Simulation summary

PBE+D3(BJ) gives B2 AgMg [Pm-3m] (+4.5% biaxial strain parallel to (001)) a basal-plane ρλ of 9.137 10⁻¹⁶ Ω m², a ρλ figure of merit for c-axis transport of 9.095 10⁻¹⁶ Ω m² and an elastic strain energy of 18.80 meV per atom.
GGA-PBEsol gives MoWN2 [P-6m2] (using the TiMoN2 cell parameters) a basal-plane ρλ of 6.177 10⁻¹⁶ Ω m² and a ρλ figure of merit for c-axis transport of 4.500 10⁻¹⁶ Ω m².
LDA predicts that rocksalt NbC ([001] axis strained uniaxially by -0.75%) has a basal-plane ρλ of 7.039 10⁻¹⁶ Ω m², a ρλ figure of merit for c-axis transport of 6.910 10⁻¹⁶ Ω m², an elastic strain energy of 1.417 meV per atom and a uniaxial stress (tension positive) of -5.497 GPa.
GGA-PBE gives hcp Li [P6_3/mmc] ([0001] axis strained uniaxially by +1.5%) a basal-plane ρλ of 9.233 10⁻¹⁶ Ω m² and a ρλ figure of merit for c-axis transport of 10.38 10⁻¹⁶ Ω m².
GGA-PBE gives In [I4/mmm] a basal-plane ρλ of 7.332 10⁻¹⁶ Ω m² and a ρλ figure of merit for c-axis transport of 7.869 10⁻¹⁶ Ω m².
r²SCAN gives AlCu2Ru [P-3m1] a basal-plane ρλ of 6.955 10⁻¹⁶ Ω m², a ρλ figure of merit for c-axis transport of 10.53 10⁻¹⁶ Ω m², a Hill-averaged Poisson ratio of 0.320, a longitudinal wave speed c_L in a polycrystal of 5.798 km/s, a polycrystalline shear wave velocity of 2.984 km/s and a θ_D^el of 424.6 K.
GGA-PBEsol predicts that fcc VH2 (-1.5% biaxial strain parallel to (001)) has a basal-plane ρλ of 7.323 10⁻¹⁶ Ω m², a ρλ figure of merit for c-axis transport of 6.430 10⁻¹⁶ Ω m², an elastic strain energy of 2.889 meV per atom and a half-trace of the in-plane stress tensor (compression negative) of -5.215 GPa.
GGA-PBEsol gives MoWTaAs3 [P3m1] a basal-plane ρλ of 14.58 10⁻¹⁶ Ω m², a ρλ figure of merit for c-axis transport of 10.99 10⁻¹⁶ Ω m², a Hill-averaged Poisson ratio of 0.264, a longitudinal wave speed c_L in a polycrystal of 5.480 km/s, a polycrystalline shear wave velocity of 3.103 km/s and a θ_D^el of 405.8 K.
GGA-PBEsol gives alpha-Ti [P63/mmc] (at 9 GPa) a basal-plane ρλ of 11.94 10⁻¹⁶ Ω m² and a ρλ figure of merit for c-axis transport of 9.087 10⁻¹⁶ Ω m².
r²SCAN predicts that TaWGe4 [P4/mmm] has a basal-plane ρλ of 15.86 10⁻¹⁶ Ω m², a ρλ figure of merit for c-axis transport of 44.06 10⁻¹⁶ Ω m², a Hill-averaged Poisson ratio of 0.180, a longitudinal wave speed c_L in a polycrystal of 5.610 km/s, a polycrystalline shear wave velocity of 3.505 km/s and a θ_D^el of 460.6 K.
r²SCAN predicts that AgRuWTi [P4mm] has a basal-plane ρλ of 11.86 10⁻¹⁶ Ω m² and a ρλ figure of merit for c-axis transport of 50.67 10⁻¹⁶ Ω m².
GGA-PBEsol predicts that MoSi2-type PdTi2 (biaxially strained by +1.5% in the (001) plane, cell otherwise fixed) has a basal-plane ρλ of 10.24 10⁻¹⁶ Ω m², a ρλ figure of merit for c-axis transport of 14.42 10⁻¹⁶ Ω m², an elastic strain energy of 7.418 meV per atom and a half-trace of the in-plane stress tensor (compression negative) of 4.947 GPa.
GGA-PBEsol predicts that MoW2 [P-3m1] has a basal-plane ρλ of 7.372 10⁻¹⁶ Ω m² and a ρλ figure of merit for c-axis transport of 7.078 10⁻¹⁶ Ω m².
GGA-PBEsol gives TiAlCN [R3m] a basal-plane ρλ of 76.28 10⁻¹⁶ Ω m², a ρλ figure of merit for c-axis transport of 49.84 10⁻¹⁶ Ω m², a Hill-averaged Poisson ratio of 0.228, a longitudinal wave speed c_L in a polycrystal of 10.23 km/s, a polycrystalline shear wave velocity of 6.073 km/s and a θ_D^el of 951.1 K.
r²SCAN gives Co2RuNb [P4/mmm] a basal-plane ρλ of 7.595 10⁻¹⁶ Ω m² and a ρλ figure of merit for c-axis transport of 6.724 10⁻¹⁶ Ω m².
PBE+rVV10L gives WGeSi [I4mm] a basal-plane ρλ of 50.99 10⁻¹⁶ Ω m² and a ρλ figure of merit for c-axis transport of 35.75 10⁻¹⁶ Ω m².